Computed values

KTlCl2 [#123], Rb-on-K substitution, site fraction 1/8 by PBEsol -> substitutional energy 0.0 eV